DFT results

(012)-oriented CuMgP2O7 surface (P-1, No. 2) by r²SCAN+U+rVV10 -> surface formation energy 0.98 J/m²